{"compound": "Re(0001) with a terrace F density of 8.6 per nm²", "system": "etch step *ReF5 + *F → ReF6(g) (the Re is an adatom, and takes F from the terrace), 1.05 nm² cell", "method": "rev-vdW-DF2//r2SCAN+rVV10", "remark": "not checked against measurements", "activation barrier [eV]": 1.27, "reverse barrier from the adsorbed products [eV]": 0.02}
{"compound": "bare β-Ga2O3(010)", "system": "ligand transfer O* + MoF6 → O-MoF5* + F*, which hands F to a top Ga atom (originally bonded to 3 O), 1.37 nm² cell", "method": "r2SCAN+rVV10", "remark": "not checked against measurements; a surface atom is also pulled from its site; the surface is metastable, as it has a lower form", "barrier height measured from the adsorbed state [eV]": 0.63}
{"compound": "amorphous HfO2 with 6.7 OH per nm²", "system": "reaction Ru(dmpd)2 → Ru(dmpd)* + dmpd* (Ru(dmpd)2 = bis(2,4-dimethylpentadienyl)ruthenium), 1.19 nm² cell", "method": "HSE06-D3(BJ)//r2SCAN+rVV10", "remark": "r2SCAN+rVV10 missed its lab check on barriers; a lower path may exist; crowded by its periodic images; one patch of a glass that a learned potential made; other bonds change too; the saddle may be that of another motion", "barrier height measured from the adsorbed state [eV]": 2.98, "ETS − E(separated reactants) [eV]": 1.26}
{"compound": "clean (110) surface of GaAs", "system": "reaction In (adatom) + Ga (top layer) → In (top layer) + Ga (adatom) (an adatom's exchange into the top layer), 1.35 nm² cell", "method": "RPBE//r2SCAN+rVV10", "remark": "not checked against measurements", "activation barrier [eV]": 1.44, "reverse barrier [eV]": 0.89}
{"compound": "H-terminated Ge(001)-(2×1) except at the reaction site", "system": "reaction H2O(g) → OH* + H* (dissociative adsorption) at the two atoms of one dimer (bare Ge and bare Ge), 2.56 nm² cell", "method": "r2SCAN+rVV10", "remark": "this method missed its lab check on barriers", "ΔE‡ (from the adsorbed state) [eV]": 0.67, "saddle-point energy relative to the separated reactants [eV]": 0.07, "reverse barrier [eV]": 1.49}
{"compound": "Si(100)-(2×1) passivated with one H per dimer atom (two per dimer)", "system": "etch step (*Si)2(*SiH)SiF + H2O(g) → (*Si)2SiF(OH) + *SiH2 (H2O breaking the Si-Si dimer bond), 1.18 nm² cell", "method": "ωB97M-V//r2SCAN+rVV10", "remark": "r2SCAN+rVV10 missed its lab check on barriers", "barrier height measured from the adsorbed state [eV]": 1.16, "transition-state energy vs. reactants at infinite separation [eV]": 0.86, "reverse barrier [eV]": 2.09, "max_(i<j) (Ej − Ei) along the reaction path [eV]": 1.16}
{"compound": "clean silicon (001) 2×1 surface under an equibiaxial in-plane strain of −3.0%", "system": "reaction Sb (adatom) + Si (top layer) → Sb (top layer) + Si (adatom) (an adatom's exchange into the top layer), 2.22 nm² cell", "method": "HSE06-D3(BJ)//r2SCAN+rVV10", "remark": "not checked against measurements", "activation barrier [eV]": 1.07, "reverse barrier [eV]": 1.16}
{"compound": "amorphous WO3 slab with a surface OH density of 4.1 per nm², modeling the native oxide on tungsten", "system": "reaction O-H* + MoOF4 → O-MoOF3* + HF, 1.46 nm² cell", "method": "rev-vdW-DF2//r2SCAN+rVV10", "remark": "r2SCAN+rVV10 missed its lab check on barriers; an unconfirmed saddle; one patch of a glass that a learned potential made", "barrier height measured from the adsorbed state [eV]": 0.34, "ETS − E(separated reactants) [eV]": -0.46}
{"compound": "amorphous Si3N4 with 4.3 NH2 and 4.3 NH per nm²", "system": "etch step (*N)3SiF + HF(g) + H2O(g) → (*N)2SiF2 + *NH + H2O(g) (HF breaking the Si-N back bond, with H2O as the proton's relay), at the Si that starts bonded to F at 1.61, N at 1.74, N at 1.74 and N at 1.75 Å, whose 1.74 Å bond breaks, 1.16 nm² cell", "method": "rev-vdW-DF2//r2SCAN+rVV10", "remark": "r2SCAN+rVV10 missed its lab check on barriers; a lower path may exist; its edge-sharing tetrahedra may be unusually reactive; one patch of a glass that a learned potential made; one site of one small amorphous model; the surface is metastable, as it has a lower form", "barrier height ΔE‡ above the adsorbed pre-reaction complex [eV]": 1.88, "relative TS energy (separated reactants = 0) [eV]": 0.64, "reverse barrier from the adsorbed products [eV]": 2.31}
{"compound": "a-SiCN:H (39 at.% H, Si36N22C28H54)", "system": "reaction Si-CH3 + NH3 → Si-NH2 + CH4 of one molecule with one Si-CH3 bond, at one 1.87 Å bond picked as typical, with the attacked Si bonded to 2 N and 2 C, and the leaving C to 3 H and 1 Si at angles of 107°, 111° and 115° to the bond", "method": "rev-vdW-DF2 on r2SCAN+rVV10 geometries", "remark": "barely checked against measurements; the glass is a bond-switching model; other bonds change too; probably about 0.2 eV too low, to judge by coupled cluster on molecules; includes the molecule's move from another atom, where it may react more easily", "activation energy relative to the molecule's lowest-energy state next to the bond [eV]": 1.16}
{"compound": "clean Cu(110)", "system": "reaction HfCl4 → HfCl3* + Cl*, 1.08 nm² cell", "method": "r2SCAN+rVV10", "remark": "this method missed its lab check on barriers; the saddle may be that of another motion", "barrier height measured from the adsorbed state [eV]": 0.65, "ETS − E(separated reactants) [eV]": -1.93}
{"compound": "Mo(110) with 0.9 I per nm² on its terrace", "system": "etch step *Mo + *I → MoI(g) (the Mo is an adatom, and takes I from the terrace), 1.12 nm² cell", "method": "RPBE//r2SCAN+rVV10", "remark": "not checked against measurements", "activation barrier [eV]": 0.25, "reverse barrier from the adsorbed products [eV]": 0.08}
{"compound": "hydroxylated α-cristobalite SiO2(101) with 4.9 single silanols per nm²", "system": "reaction O-SiMe3* + HfCl4 → O-HfCl3* + SiMe3Cl (inhibitor's displacement; following O-H* + SiMe3(NMe2) → O-SiMe3* + HNMe2; the grafted Si is bonded to one O of the surface), 1.63 nm² cell", "method": "rev-vdW-DF2//r2SCAN+rVV10", "remark": "not checked against measurements", "ΔE‡ (from the adsorbed state) [eV]": 1.92, "saddle-point energy relative to the separated reactants [eV]": 1.04, "reverse barrier from the adsorbed products [eV]": 1.51, "overall reaction barrier, maximum energy rise from any state to a subsequent state, including product desorption [eV]": 1.92}
{"compound": "clean Ru(0001)", "system": "reaction ZnEt2 → ZnEt* + Et* (dissociative adsorption), 1.01 nm² cell", "method": "r2SCAN+rVV10", "remark": "this method missed its lab check on barriers; no saddle was found", "activation barrier relative to the start of the reaction pathway [eV]": 0.00}
{"compound": "clean Au(111)", "system": "etch step HBr(g) → Br (on 3 Au) + H (on 1 Au) (HBr breaking its H-Br bond), 1.16 nm² cell", "method": "r2SCAN+rVV10", "remark": "not checked against measurements", "barrier height measured from the adsorbed state [eV]": 0.21, "transition-state energy vs. reactants at infinite separation [eV]": -0.11, "reverse barrier [eV]": 0.43, "max_(i<j) (Ej − Ei) along the reaction path [eV]": 0.21}
{"compound": "amorphous Al2O3 with 7.2 OH/nm²", "system": "reaction [C2H3O2]* + Mo(C6H6)2 → [C2H3O2]Mo(C6H6)* + C6H6 at a full inhibitor layer of acetic acid (bound by AcOH + OH* → C2H3O2* + H2O; 5.4 per nm²), less one molecule per cell,, 1.11 nm² cell", "method": "rev-vdW-DF2//r2SCAN+rVV10", "remark": "not checked against measurements; a lower path may exist; from a constrained structure, not a true saddle; one patch of a glass that a learned potential made; the constraint may raise the top; the reference layer relaxed to a lower form; the slab has a lower form; the true top may be higher", "barrier height measured from the adsorbed state [eV]": 2.34}
{"compound": "hydrogen-covered silicon (001)-2×1 surface containing rebonded SB steps", "system": "reaction H* + H* → H2(g) (recombinative desorption) at the two atoms of the upper terrace's last dimer (Ge-H and Ge-H), 4.73 nm² cell", "method": "RPBE//r2SCAN+rVV10", "remark": "r2SCAN+rVV10 missed its lab check on barriers", "activation barrier [eV]": 1.83, "reverse barrier from the adsorbed products [eV]": 0.82}
{"compound": "otherwise clean pseudomorphic Si0.25Ge0.75(001)-2×1 on Si (−3.0% in-plane strain)", "system": "reaction Cl* + H* → HCl(g) (recombinative desorption) at the two atoms of one dimer (Si-Cl and Si-H), 2.36 nm² cell", "method": "rev-vdW-DF2//r2SCAN+rVV10", "remark": "r2SCAN+rVV10 missed its lab check on barriers; one random arrangement of the alloy; the saddle may be that of another motion", "activation barrier [eV]": 2.25, "reverse barrier height with respect to an intermediate [eV]": 1.07, "overall reaction barrier, maximum energy rise from any state to a subsequent state, including product desorption [eV]": 2.52}
{"compound": "Co(0001) with a terrace Cl density of 1.2 per nm²", "system": "etch step *CoCl + *Cl → CoCl2(g) (the Co is an adatom, and takes Cl from the terrace), 0.84 nm² cell", "method": "r2SCAN+rVV10", "remark": "not checked against measurements; a higher saddle may lie on the way", "activation barrier [eV]": 0.32, "reverse barrier from the adsorbed products [eV]": 0.21}
{"compound": "GaAs(100)-(2×2), ending in As dimers with one H each", "system": "etch step *AsH + HF(g) → F (on 2 Ga) + *AsH-H (HF splitting its H-F bond), 1.28 nm² cell", "method": "r2SCAN+rVV10", "remark": "not checked against measurements", "barrier height measured from the adsorbed state [eV]": 0.87, "transition-state energy vs. reactants at infinite separation [eV]": 0.55, "reverse barrier [eV]": 0.80}
{"compound": "bare Ir(111)", "system": "reaction MoO2Cl2 → MoOCl2* + O* (dissociative adsorption), 1.02 nm² cell", "method": "r2SCAN+rVV10", "remark": "this method missed its lab check on barriers; a lower path may exist", "ΔE‡ (from the adsorbed state) [eV]": 0.22, "saddle-point energy relative to the separated reactants [eV]": -1.31, "reverse barrier [eV]": 0.23, "ΔE‡_overall, largest rise from any state to a subsequent one [eV]": 0.22}
{"compound": "W(110) with a terrace Br density of 3.5 per nm²", "system": "etch step *WBr3 + *Br → WBr4(g) (the W is an adatom, and takes Br from the terrace), 1.13 nm² cell", "method": "RPBE//r2SCAN+rVV10", "remark": "not checked against measurements; the initial surface has a lower form; the products lie above the transition state; the saddle covers only part of the step; the saddle may be that of another motion", "activation barrier [eV]": 0.12}
{"compound": "GaN(0001), with three F for every four top Ga atoms", "system": "etch step *GaF2 + *N + HF(g) + HF(g) → *GaF2-F + *N-H + HF(g) (HF splitting its H-F bond over GaF2 and N, with a second HF as the proton's relay), 1.05 nm² cell", "method": "rev-vdW-DF2//r2SCAN+rVV10", "remark": "not checked against measurements; a barrierless path may exist; a higher saddle may lie on the way; the polar slab has an unscreened field; the saddle covers only a later part of the step", "barrier height measured from the adsorbed state [eV]": 2.03, "transition-state energy vs. reactants at infinite separation [eV]": -0.07}
{"compound": "H-covered 4H-SiC(000-1) with bilayer steps", "system": "reaction NH3(g) + H* → NH2* + H2(g) (exchange with a surface group; the two bonds swap partners) at a surface Si atom at a step's edge, 2.62 nm² cell", "method": "r2SCAN+rVV10", "remark": "not checked against measurements", "ΔE‡ (from the adsorbed state) [eV]": 2.56, "saddle-point energy relative to the separated reactants [eV]": 2.34, "reverse barrier from the adsorbed products [eV]": 2.77, "overall reaction barrier, maximum energy rise from any state to a subsequent state, including product desorption [eV]": 2.56}
{"compound": "bare rutile TiO2(110)", "system": "etch step CF4(g) → CF3 (on 1 O and 1 Ti) + F (on 1 Ti) (CF4 breaking its C-F bond), 1.15 nm² cell", "method": "r2SCAN+rVV10", "remark": "not checked against measurements; sensitive to the slab's thickness", "barrier height measured from the adsorbed state [eV]": 2.38, "transition-state energy vs. reactants at infinite separation [eV]": 1.95, "reverse barrier [eV]": 3.75, "max_(i<j) (Ej − Ei) along the reaction path [eV]": 2.38}
{"compound": "Cu2O(100) with bridging OH at an areal density of 5.6/nm², standing in for copper's native oxide", "system": "reaction O-H* + MoCl5 → O-MoCl4* + HCl at a full inhibitor layer of aniline (bound by aniline + OH* → C6H6N* + H2O; 4.2 per nm²), less one molecule per cell,, 1.43 nm² cell", "method": "optB88-vdW//r2SCAN+rVV10", "remark": "not checked against measurements; an unconfirmed saddle; the adsorbed precursor is ionized, so this holds only at about one per cell", "barrier height measured from the adsorbed state [eV]": 1.28}
{"compound": "α-AlF3(11-20) surface", "system": "ligand transfer F* + Sn(acac)2 → acac* + SnF(acac), which hands acac to a top Al atom (originally bonded to 5 F), 1.39 nm² cell", "method": "HSE06-D3(BJ)//r2SCAN+rVV10", "remark": "r2SCAN+rVV10 missed its lab check on barriers; a higher saddle may lie on the way; a lower path may exist; the saddle may be that of another motion", "barrier height measured from the adsorbed state [eV]": 1.12, "transition-state energy vs. reactants at infinite separation [eV]": -1.19, "energy barrier of the back reaction from an intermediate [eV]": 1.16}
{"compound": "MgF2(110)", "system": "ligand transfer F* + BCl3 → Cl* + BFCl2, which hands Cl to a top Mg atom (originally bonded to 5 F), 1.58 nm² cell", "method": "RPBE//r2SCAN+rVV10", "remark": "r2SCAN+rVV10 missed its lab check on barriers; no saddle was found; the ligand ends on another atom", "barrier height measured from the adsorbed state [eV]": -0.26}
{"compound": "LaF3(0001)", "system": "ligand transfer F* + AlCl(CH3)2 → Cl* + AlF(CH3)2, which hands Cl to a top La atom (originally bonded to 9 F), 1.33 nm² cell", "method": "rev-vdW-DF2//r2SCAN+rVV10", "remark": "r2SCAN+rVV10 missed its lab check on barriers; a higher saddle may lie on the way; a lower path may exist; the saddle may be that of another motion", "barrier height measured from the adsorbed state [eV]": 0.47, "transition-state energy vs. reactants at infinite separation [eV]": -1.15, "reverse barrier from the adsorbed products [eV]": 1.00, "overall activation energy with desorption included, taken as the largest climb from any state to a later one [eV]": 1.81}
{"compound": "amorphous MoO3 with 4.1 OH per nm² (a model of molybdenum's native oxide)", "system": "reaction MoOF4 → MoOF3* + F*, 1.46 nm² cell", "method": "rev-vdW-DF2//r2SCAN+rVV10", "remark": "r2SCAN+rVV10 missed its lab check on barriers; from a constrained structure, not a true saddle; one patch of a glass that a learned potential made", "barrier height measured from the adsorbed state [eV]": 1.07, "ETS − E(separated reactants) [eV]": 0.23}